Calculated properties

Q: What does HSE06 give for the (11-20) surface of W2RuNi2Si4 (P3m1) (3.9 Å film) (remark: doubtful: it includes the strain energy of another functional's geometry)?
A: The surface energy is 1.93 J/m2.